gas-phase reaction HiPr-amd → CH3CH(CH3)NHC(CH3)NH + CH3CHCH2, HiPr-amd: N,N'-diisopropylacetamidine
functional: rev-vdW-DF2//PBE0-D3(BJ)
remark: the same calculation in ωB97M-V missed its lab check on main-group barriers
ΔH‡_298 (single step): 234.2 kJ/mol

the gas-phase dissociative electron attachment e⁻ + SnH2(tBu) → SnH2 + tBu⁻
functional: B2GP-PLYP-D3(BJ)//ωB97X-D3(BJ)
remark: not checked against measurements
thermodynamic energy threshold E<sub>thr</sub> at 0 K: 1.50 eV

isolated neutral Ga–Kr atom pair, lowest electronic state found, head-on collision, by centre-of-mass energy
functional: scalar-relativistic Hartree-Fock
remark: not checked against measurements
apsis of the collision at 1 eV: 2.516 Å
apsis of the collision at 3 eV: 2.109 Å
apsis of the collision at 10 eV: 1.711 Å
apsis of the collision at 30 eV: 1.391 Å
apsis of the collision at 100 eV: 1.067 Å
apsis of the collision at 300 eV: 0.819 Å

InGaZnO<sub>4</sub> (indium gallium zinc oxide) (space group P2/m), (Vac<sub>O</sub> + Vac<sub>In</sub>) complex, with its cations ordered, on the In site with 6 O neighbours at a mean 2.19 Å and the O site with 3 In + 1 Zn neighbours at a mean 2.12 Å, net spin 2 μB at charge +1 and 1 μB at charge 0
functional: HSE06 + one-dimensional multiphonon theory
remark: one charge is never the lowest (negative U); the carrier changes its orbital on the way; such values missed their lab check badly, and real capture can be far faster
direct NMP hole capture cross section, 300 K, charge state 0: 3.7e-17 cm²
direct NMP hole capture cross section, 150 K, charge state 0: 5.4e-18 cm²
direct NMP hole capture cross section, 450 K, charge state 0: 8.8e-17 cm²
direct multiphonon rate coefficient for hole capture at T = 300 K into the defect with initial charge q = 0: 3e-10 cm³/s
E<sub>a</sub>(σ<sub>p</sub>) near 300 K, q = 0 before capture: 0.06 eV

intermetallic NiAl (space group Pm-3m), Nb<sub>Ni</sub> center
functional: RPBE
remark: not checked against measurements
defect formation energy relative to the lowest-energy Nb site at the Ni-rich limit where a native defect becomes spontaneous: 1.89 eV
defect formation energy relative to the lowest-energy Nb site at the Al-rich limit where a native defect becomes spontaneous: 0.08 eV
formation energy above that of the most favorable Nb site, for chemical potentials at the middle of their allowed range: 0.98 eV

gaseous Zr(NMe2)(OH), name: (dimethylamido)(hydroxo)zirconium
functional: r2SCAN-D4//ωB97X-D3(BJ)
remark: not checked against measurements; a ground state's spin is unsure
vertical ionisation energy (VIE): 5.83 eV
adiabatic ionization energy (AIE): 5.55 eV
vertical first electron affinity: 0.27 eV
electron affinity (adiabatic): 0.40 eV

reaction Al(CH3CH(CH2)CH3)2(Me-amd)* → Al(CH3CH(CH2)CH3)2* + Me-amd* on Al-terminated RuAl(100), Me-amd: N,N'-dimethylacetamidinate
functional: optB88-vdW//rev-vdW-DF2
remark: the same calculation in rev-vdW-DF2 missed its lab check; no saddle was found on the path
energy barrier of the proposed pathway from the adsorbed reactant: 0.10 eV
energy of the highest point on the proposed path relative to the gas-phase reactant: -1.89 eV

amorphous In-Zn mixed oxide with a molar In-to-Zn ratio of 1:5, O atom (neighbours Zn at 1.95 Å (which has 3 O), Zn at 2.00 Å (4 O), Zn at 2.02 Å (3 O), Zn at 2.06 Å (4 O); 2.53 Å from the defect) at an O vacancy (charge +1; the missing O was bonded to 1 In and 3 Zn; nearest metals Zn at 1.3 Å, Zn at 1.7 Å, Zn at 2.3 Å, In at 2.6 Å and Zn at 3.3 Å)
functional: LAK on r2SCAN geometries
remark: not checked against measurements; a learned potential made the glass; it may ionize in a larger cell; this form is never the stable one in HSE06
one-third of the trace of the ¹⁷O hyperfine tensor: -70.5 MHz
¹⁷O HFC tensor principal value of least magnitude: -59.7 MHz
¹⁷O hyperfine coupling A<sub>yy</sub> (intermediate-magnitude principal value): -59.8 MHz
largest-magnitude principal component of the oxygen-17 hyperfine interaction: -92.0 MHz

the gas-phase reaction Ge(NMe2)2 → Ge(NMe2) + NMe2
functional: a collision-limit estimate on ωB97M(2)//PBE0-D3(BJ)
remark: not checked against measurements
upper limit of log10 k∞ (k∞ in s⁻¹) at 200 °C: -12.6
upper limit of log10 k∞ (k∞ in s⁻¹) at 300 °C: -7.0
upper limit of log10 k∞ (k∞ in s⁻¹) at 400 °C: -3.1

beta-Si3N4 (space group P63/m), Si on N's site, charge -1, C1 but nearly Cs symmetry, atom: the defect's Si, with 3 Si as neighbours
functional: r2SCAN
Einstein frequency along the stiffest axis (all other atoms fixed): 550 cm-1
second-highest vibrational wavenumber from the single-atom partial Hessian (all other atoms frozen): 434 cm-1
single-atom vibrational frequency in the softest direction with all other atoms frozen: 349 cm-1

unimolecular gas-phase decomposition of W(C<sub>6</sub>H<sub>6</sub>)(CO)<sub>2</sub> to W(C<sub>6</sub>H<sub>6</sub>)(CO) + CO
functional: ωB97M-V//ωB97X-D3(BJ)
remark: not checked against measurements; far from the other functionals
dissociation energy at 0 K: 2.26 eV

tetragonal (P4mm) BaTiO<sub>3</sub>(001) sandwiched between RuO<sub>2</sub>-terminated SrRuO<sub>3</sub>(001) electrodes under short-circuit conditions, 13 cation planes thick, ending in BaO, cubic perovskite SrRuO3 strained to fit the film, abrupt single-domain model
functional: RPBE on r2SCAN+rVV10 geometries
remark: not checked against measurements; sensitive to spin; a band edge may be pinned at the Fermi level
electric field in the film perpendicular to the interfaces (positive in the polarisation direction): -2.2 MV/cm

In-Ga-Zn oxide (amorphous, 3:1:1 metal atomic ratio), In atom (neighbours O at 2.11, 2.13, 2.15 and 2.21 Å; nearest metal Zn at 2.98 Å; 2.12 Å from the defect) at an O vacancy (charge +1; the missing O was bonded to 3 In; nearest metals In at 1.9 Å, In at 2.1 Å, In at 2.7 Å, Zn at 3.2 Å and In at 3.6 Å)
functional: r2SCAN
remark: a learned potential made the glass; this form is never the stable one in HSE06
s contribution to the local spin moment in the PAW sphere: 0.051 electrons
spin-up minus spin-down p occupancy of the atom's PAW sphere: 0.067 electrons
spin-up minus spin-down d occupation in the atom's PAW sphere: 0.009 electrons

zinc-blende AsGa, Hf<sub>Ga</sub> center, charge +1, no free-carrier scattering, 1e20 defects/cm³
functional: r2SCAN + T-matrix and Boltzmann transport
remark: this method missed its lab check on dopants that give free carriers; the defect's scattering is probably a little low
phonon thermal conductivity at 200 K: 30.1 W/mK
phonon thermal conductivity at 400 K: 17.6 W/mK
phonon thermal conductivity at 600 K: 12.5 W/mK

MgCu2-type Al<sub>2</sub>Ca
functional: HSE06
remark: not checked against measurements
S<sub>F</sub>, summed over both spins: 26.7 Å⁻²
v<sub>F</sub> (Fermi-surface average): 9.80 ×10⁵ m/s
N(E<sub>F</sub>): 0.367 states/(eV atom)

H_i near the a-Al<sub>2</sub>O<sub>3</sub>/a-InGaZnO<sub>4</sub> interface, 4.5 Å into the amorphous InGaZnO4 from interface 1, bonded to 1 O at charge +1, bonded to 1 Ga at charge -1
functional: HSE06
remark: one site in one model; a metastable level; the glass itself may hold the carrier; the H stays a proton, with its electrons on the stack's own atoms; this method missed its lab check
defect level (0/-1) above E<sub>V</sub> of a-InGaZnO<sub>4</sub>: 2.21 eV
conduction band minimum of amorphous InGaZnO<sub>4</sub> minus the (0/-1) charge transition level: 0.42 eV
defect level (0/-1) above E<sub>V</sub> of a-Al<sub>2</sub>O<sub>3</sub>: 1.77 eV
conduction band minimum of amorphous Al<sub>2</sub>O<sub>3</sub> minus the (0/-1) charge transition level: 3.66 eV

Pt (space group Fm-3m), intrinsic stacking fault (ISF) on (111), under 3% tensile strain along the plane's normal, counting the work against that constant stress
functional: r2SCAN
remark: not checked against measurements
planar fault energy: 247 mJ/m²

a 4-atom Au cluster on α-cristobalite SiO2(101) with 4.9 single silanols per nm², unreacted with the surface
functional: PBEsol
remark: the same calculation in r2SCAN+rVV10 missed its lab check; may include a change of the surface itself
energy of the heaped or upright form less the flat-lying form: -0.15 eV

wurtzite AlN, Ni<sub>Al</sub> center, net spin 2 μB at charge -1 and 1 μB at charge -2
functional: r2SCAN
mass-weighted atomic displacement between the relaxed -1 and -2 charge states: 2.25 amu^½ Å
max. atomic displacement, -1/-2: 0.27 Å

the reaction TaBr5* + SiCl3* → TaBr4* + SiBrCl3* on Si-terminated TaSi2(10-12)
functional: r2SCAN+rVV10//rev-vdW-DF2
remark: the same calculation in rev-vdW-DF2 missed its lab check; the surface itself rearranges; the barrier may be far too high, as the path may not begin at the reactant's lowest pose; only an estimate, as no saddle converged
energy barrier measured from the isolated adsorbed reactants: 0.86 eV

amorphous Si2N2O, one Ne atom, at one cell's bottleneck, in a ring of 6 Si, 5 N and 1 O atoms, centred 1.92 Å from the nearest atom of the undisturbed glass, closest contact Ne to O 2.19 Å
functional: rev-vdW-DF2 on r2SCAN+rVV10 geometries
remark: not checked against measurements; a learned potential made the glass
permeation energy barrier ΔE<sub>perm</sub> (top of the easiest pathway through the glass, with the free gas as zero): 1.59 eV
migration energy E<sub>m</sub> (deepest site to the peak of the lowest-barrier path across the glass): 1.73 eV

amorphous SiBCN (hydrogen content 8 at.%, cell composition Si<sub>28</sub>B<sub>24</sub>N<sub>54</sub>C<sub>8</sub>H<sub>10</sub>), reaction Si-C + NH3 → Si-NH2 + H-C of one molecule with one Si-C bond, at one 1.81 Å bond picked as typical, with the attacked Si bonded to 2 N and 2 C, and the leaving C to 2 B and 2 Si at angles of 81°, 104° and 132° to the bond
functional: PBE0-D3(BJ) on r2SCAN+rVV10 geometries
remark: barely checked against measurements; the glass is a bond-switching model; other bonds change too; this glass's gap and easiest reactions may be those of defects; probably about 0.2 eV too low, to judge by coupled cluster on molecules; the attacked bond doesn't fully break
E<sub>TS</sub> (vs. free gas + empty glass): 3.04 eV
E<sub>act</sub> with respect to the molecule's most favorable state next to the bond: 3.75 eV

single Cu adatom on Ge(100)-(2×1):H (1 H per Ge dimer atom)
functional: PBEsol
remark: the same calculation in r2SCAN+rVV10 missed its lab check on metal adatoms; a lower site may have been missed; the adatom is metastable, as it's lower once it enters or rearranges the surface
ΔE<sub>ads</sub> from the free atom (negative = exothermic): -2.031 eV

adsorbate-free Si<sub>0.75</sub>Ge<sub>0.25</sub>(001)-(2×1) with its in-plane lattice constrained to that of Si (−1.0%), reaction SiH3CH3(g) → SiH2CH3* + H* (dissociative adsorption) at the two atoms of one dimer (bare Si and bare Si), 2.36 nm² cell
functional: r2SCAN+rVV10
remark: one random arrangement of the alloy
zero-point vibrational energy (ZPVE) correction to the barrier height, measured from the adsorbed state: -0.02 eV
zero-point vibrational contribution to the energy of the activated complex, relative to the separated reactants: 0.01 eV
zero-point vibrational contribution to ΔE<sub>ads</sub> in the pre-reaction state: 0.03 eV
zero-point vibrational contribution to the energy of reaction, with the separated reactants as the zero of energy and the product as the final state: 0.04 eV

the third transition state in the aqueous cleavage of the Al-O bond of Al(OH)2(H2O)-OAl(OH)2(H2O) (a cluster model of Al2O3) by H2O2 (keeping its O-O bond), 3 further explicit waters, etchant at 1 mol/L, a path on which the metal first binds the new group; at this point: Al-O breaks
functional: ωB97M-V/SMD//B3LYP-D4
Wiberg bond order between the central Al and the leaving O: 0.13
IAO charge on the central Al atom: 1.51 e
IAO charge on the leaving O: -0.89 e

intermetallic LuSn<sub>2</sub> (space group Cmcm), r2SCAN structure, axes c < a < b
functional: HSE06
Sharvin conductance per unit area through the (001) plane: 0.586 ×10¹⁵ S/m²
Sharvin conductance per unit area through the (100) plane: 0.492 ×10¹⁵ S/m²
Sharvin conductance per unit area through the (010) plane: 0.416 ×10¹⁵ S/m²
Sharvin conductance per unit area through the (110) plane: 0.486 ×10¹⁵ S/m²
Sharvin conductance per unit area through the (101) plane: 0.525 ×10¹⁵ S/m²
Sharvin conductance per unit area through the (011) plane: 0.585 ×10¹⁵ S/m²

amorphous In-Ga mixed oxide with a molar In-to-Ga ratio of 1:5, Ga atom (with a share of the trapped electrons; neighbours O at 1.85, 1.90, 2.04 and 2.31 Å; nearest metal Ga at 2.46 Å; 1.59 Å from the defect) at an O vacancy (charge 0; the missing O was bonded to 3 Ga; nearest metals Ga at 1.5 Å, Ga at 1.6 Å, Ga at 2.2 Å, Ga at 3.5 Å and Ga at 3.9 Å)
functional: r2SCAN
remark: such values missed their lab check; a learned potential made the glass
⁷¹Ga quadrupole coupling constant (C_Q): -25.0 MHz
η<sub>Q</sub>: 0.88

H<sub>3</sub>PO<sub>4</sub>-assisted reaction of H2O with SiH(SiH<sub>3</sub>)<sub>2</sub>-H (Si cluster model) that breaks the Si–H bond in aqueous solution, 3 further explicit waters, etchant at 1 mol/L, direct path with no adduct
functional: B3LYP-D4/C-PCM
remark: this method missed its lab check
ΔG at 25 °C from the lower to the upper of the two points defining the ωB97M-V barrier: 134.6 kJ/mol

amorphous Ga-Zn mixed oxide with a molar Ga-to-Zn ratio of 5:1, O atom (bonded to 3 Ga; 2.38 Å from the defect) at interstitial H (charge -1; as H on metal; nearest metals Ga at 1.7 Å, Ga at 2.0 Å, Ga at 2.2 Å, Ga at 2.7 Å and Ga at 2.9 Å)
functional: LAK on r2SCAN geometries
remark: such values missed their lab check; a learned potential made the glass; usually not the lowest form at this charge
oxygen-17 quadrupolar coupling C_Q: 5.78 MHz

the reaction Ir(CH2CHCH2)3(g) + 9/2 N2H4(g) → Ir(s) + 9 HCN(g) + 12 H2(g)
functional: rev-vdW-DF2
remark: this method missed its lab check, putting depositions too far uphill
electronic energy of reaction: 9.60 eV
Gibbs free energy of reaction at 200 °C and 1 bar partial pressure of each gas: -3.74 eV
Gibbs free energy of reaction at 300 °C and 1 bar partial pressure of each gas: -5.87 eV
Gibbs free energy of reaction at 400 °C and 1 bar partial pressure of each gas: -8.04 eV

BN (space group F-43m), O<sub>i</sub> center, charge +1, 1 unpaired electron, no free-carrier scattering, 1e20 defects/cm³
functional: HSE06 (partly with r2SCAN force constants) + T-matrix and Boltzmann transport
remark: the same calculation in r2SCAN missed its lab check on dopants that give free carriers; the defect's scattering is probably a little low; leaves out scattering by the defect's spin or reorientation; from a small supercell, whose images affect the defect strongly
average phonon-defect scattering rate at 3 THz due to force-constant changes only: 0.081 ns⁻¹
average phonon-defect scattering rate at 4 THz due to force-constant changes only: 0.28 ns⁻¹
average phonon-defect scattering rate at 6 THz due to force-constant changes only: 1.7 ns⁻¹
average phonon-defect scattering rate at 8 THz due to force-constant changes only: 7.5 ns⁻¹
average phonon-defect scattering rate at 12 THz due to force-constant changes only: 82 ns⁻¹
average phonon-defect scattering rate at 16 THz due to force-constant changes only: 84 ns⁻¹

clean Cu(111) surface, reaction HfI4 → HfI3* + I*, 0.88 nm² cell, gas at 10 Pa
functional: transition-state theory on rev-vdW-DF2//r2SCAN+rVV10
remark: this method missed its lab check on sticking probabilities
Arrhenius parameter E<sub>a</sub> for the rate constant from the adsorbed state at 250 °C: 0.16 eV
decadic logarithm of the rate coefficient in s⁻¹ for reaction out of the adsorbed state at 250 °C: 10.8
decadic logarithm of the reverse reaction rate constant, k in s⁻¹, at 250 °C: 10.7
log10(forward TOF / s⁻¹) at 250 °C, without the back reaction: 3.9